We ran LDA+SOC on RbAu3Se2 (rubidium gold selenide) (P-3m1, No. 164) (+1.2% biaxial strain in the (0001) plane) and found that its electron effective mass is 0.30 m_0.